First-principles data

When a Zn atom (bonded to 4 O; 2.92 Å from the defect) at interstitial H (charge -1; as a hydroxyl; nearest metals Zn at 2.5 Å, In at 2.6 Å, In at 2.6 Å, Zn at 2.9 Å and Ga at 3.0 Å) in amorphous In-Ga-Zn-O (In:Ga:Zn = 2:2:1) is calculated with r²SCAN (remark: not checked against measurements; a learned potential made the glass; metals trap two of the electrons, and in HSE06 such forms are almost never as stable as charge +1; includes a lasting rearrangement of the glass; without the cell's charged background, about 0.2 eV higher per unit of positive charge; with the core hole its sign may differ), the initial-state Zn 1s binding energy relative to the average for zinc in the defect-free film is -0.20 eV and the initial-state contribution to the Zn 1s binding energy shift, referenced to the same atom with no defect present is 0.17 eV.